orthorhombic titanium platinum silicide (TiPtSi) in Pnma, neutral Li at an interstitial site, 24-atom cell by HSE06 (remark: doubtful) → net μ_spin per cell 0.000 Bohr magnetons, largest single-site spin moment (m_max) 0.001 Bohr magnetons
monoclinic scandium aluminum tantalum oxide (ScAlTa₂O₈) in P2/m, neutral missing O atom (next to 2 Sc and 1 Ta), 24-atom cell by r2SCAN (remark: doubtful) → net μ_spin per cell 0.500 Bohr magnetons, largest single-site spin moment (m_max) 0.193 Bohr magnetons
TlSe-type InGaTe2 in I4/mcm, Mn substituting for In, 1 in 8 by r2SCAN+rVV10 (remark: doubtful: the moment doesn't fit the electron count, so bands are partly filled on this k-mesh) → net μ_spin per cell 5.678 Bohr magnetons, largest single-site spin moment (m_max) 5.079 Bohr magnetons
tetragonal NaBa₂O₆I in I4/mmm, F substitutional on O, 1 in 18 by r2SCAN → net μ_spin per cell 1.001 Bohr magnetons, largest single-site spin moment (m_max) 0.192 Bohr magnetons
rhombohedral Cd₅Zn₃Se₆Te₂ in R3m, Cu substitutional on Zn (site 1 of 3), 1 in 9 by r2SCAN (remark: doubtful: the moment doesn't fit the electron count, so bands are partly filled on this k-mesh) → net μ_spin per cell 0.555 Bohr magnetons, largest single-site spin moment (m_max) 0.115 Bohr magnetons
trigonal In₂Al₄N₅As in P3m1, Er substitutional on In (site 2 of 2), 1 in 8 by r2SCAN (remark: doubtful) → net μ_spin per cell 2.898 Bohr magnetons, largest single-site spin moment (m_max) 2.869 Bohr magnetons
monoclinic AgNCO in P2₁/m, P substitutional on O, 1 in 8 by LDA → net μ_spin per cell 0.994 Bohr magnetons, largest single-site spin moment (m_max) 0.380 Bohr magnetons
vanadium selenide (VSe₂), neutral missing Se atom in a sheet, 36-atom cell by r2SCAN (remark: doubtful: the moment doesn't fit the electron count, so bands are partly filled on this k-mesh) → net μ_spin per cell 9.864 Bohr magnetons, largest single-site spin moment (m_max) 1.038 Bohr magnetons
orthorhombic yttrium tungsten nitride (YWN₃) in Cmcm, neutral missing W atom, 30-atom cell by TM → net μ_spin per cell 5.995 Bohr magnetons, largest single-site spin moment (m_max) 1.035 Bohr magnetons
NaSrVF6 in P312, neutral Na interstitial, 27-atom cell by r2SCAN+D3(BJ) → net μ_spin per cell 7 Bohr magnetons, largest single-site spin moment (m_max) 1.903 Bohr magnetons
SnPS3 in P21/c, Te substituting for P, 1 in 8 by r2SCAN → net μ_spin per cell 1 Bohr magnetons, largest single-site spin moment (m_max) 0.331 Bohr magnetons
Sr2CuF6 in Cmce, neutral Sr vacancy, 36-atom cell by r2SCAN (remark: doubtful) → net μ_spin per cell 2 Bohr magnetons
tetragonal strontium calcium germanide (SrCaGe) in P4/nmm, Y substitutional on Ca, 1 in 8 by HSE06 (remark: doubtful: a missing or small moment may come from starting with too little spin, or none) → net μ_spin per cell 0.000 Bohr magnetons, largest single-site spin moment (m_max) 0.000 Bohr magnetons
zircon LuVO₄, Ta substitutional on Lu, 1 in 6 by r2SCAN → net μ_spin per cell 2 Bohr magnetons
tetragonal zinc hafnium nitride (ZnHfN₂) in I4̄2d, C substitutional on N, 1 in 16 by r2SCAN → net μ_spin per cell 1 Bohr magnetons, largest single-site spin moment (m_max) 0.467 Bohr magnetons
tetragonal Sr₂CuGaO₃S in P4/nmm, Sn substitutional on Ga, 25% Sn by r2SCAN (remark: doubtful) → net μ_spin per cell 0.250 Bohr magnetons, largest single-site spin moment (m_max) 0.035 Bohr magnetons